Calculated properties

compound, space group, method, lattice constant a [Å], b [Å], lattice parameter c [Å], calculated density [g/cm³], mean distance to the closest neighbouring atom [Å], angle between the a and c axes of the conventional cell [°]
Si₄GeSn₃, #8, PBEsol, 13.79, 4.144, 7.191, 4.436, 2.455, 99.60